Simulation summary

formula & symmetry & case & method & result \\
\hline
trigonal TiMo$_3$Se$_2$Te$_6$ & No. 156 & on the lattice of ZrMo3Se2Te6 & rev-vdW-DF2 & theoretical bandgap 0.0 eV \\
tetragonal GaBAs$_2$ & No. 115 & - & DFT-PBEsol & Debye temperature derived from elastic moduli 445.8 K \\
trigonal ScHfTaO$_6$ & No. 163 & - & LDA+U & theoretical direct band gap 3.612 eV \\
In4GeBi2Te & I-42m & on the lattice of In4GeSb2Te & DFT-HSE06 & theoretical bandgap 0.0 eV \\